## MgY2Al (Fm-3m, cubic)
r2SCAN results
bulk modulus K: 57 GPa

## GaAlB2Sb4 (Pmm2, orthorhombic)
PBEsol results
bulk modulus K: 72 GPa

## BaPdCuGa (R3m, rhombohedral)
PBEsol results
bulk modulus K: 57 GPa

## MgZr3 (Pmm2, orthorhombic)
EAM (force field) results
bulk modulus K: 104 GPa

## Cd2Si2PSb3 (C2, monoclinic)
PBEsol results
bulk modulus K: 57 GPa

## HfCuIn (P63/mmc)
MACE-MPA-0 (machine-learned potential) results
bulk modulus K: 110 GPa

## Au2Sc2SeS3 (Cm, monoclinic)
PBEsol results
bulk modulus K: 25 GPa

## WMo8 (I4/mmm, tetragonal)
EAM (force field) results
bulk modulus K: 274 GPa

## Zn2CdHgS3Se (Amm2, orthorhombic)
Stillinger-Weber (force field) results
bulk modulus K: 69 GPa

## CSi11 (Pmm2, orthorhombic)
PET-OMAD-S (machine-learned potential) results
bulk modulus K: 97 GPa

## GaAl7N4As4 (R3m)
PET-OMAD-S (machine-learned potential) results
bulk modulus K: 100 GPa

## HfTa2V3C3 (P3m1, trigonal)
PET-OMat-S (machine-learned potential) results
bulk modulus K: 201 GPa

## Sr2WMoO8 (I-4, tetragonal)
PBEsol results
bulk modulus K: 71 GPa

## CuNiSi4 (R-3m)
HSE06 results
bulk modulus K: 135 GPa

## In3GaN3Sb (R3m)
PBEsol results
bulk modulus K: 96 GPa

## Li2GaScO4 (I-4, tetragonal)
HSEsol results
bulk modulus K: 88 GPa